- Pb3ZrTi2O9 (Pmm2, #25), +1.6% biaxial strain parallel to (001): PBE volume per atom 14.2 Å³ per atom
- TiFe3N (Pm-3m, #221): PBEsol a-axis length 3.718 Å, mass density 7.411 g/cm3, mean nearest-neighbor separation 2.013 Å
- ZrSnSi2O8 (Immm), -4.5% biaxial strain in the (001) plane, other dimensions held: HSE06@PBE theoretical band gap 5.55 eV
- MgCd2ZnTe4 (Cm, #8), [100], [010] shear strain component = +1.5%: GLLB-SC average electron effective mass 0.12 m_e
- MnFe2 (C2/m), +1.5% biaxial strain in the (001) plane: SCAN electronic density of states near the Fermi level (within about 0.4 eV) 0.813 states/eV per atom, max. atomic spin moment m_s 2.358 μB
- TiWAl6 (P4/mmm, #123): PBEsol electronic DOS g(E_F) 0.374 states/eV per atom
- WTi3CN3 (P3m1, #156), +1.5% [11-20] uniaxial strain: CHGNet 0.3.0 (machine-learned potential) volume per atom 10.2 Å³ per atom
- Mg2Cd3HgTe6 (Cm, #8): MACE-MPA-0 (machine-learned potential) lowest zone-center optical phonon frequency (negative if imaginary) 23.97 cm^-1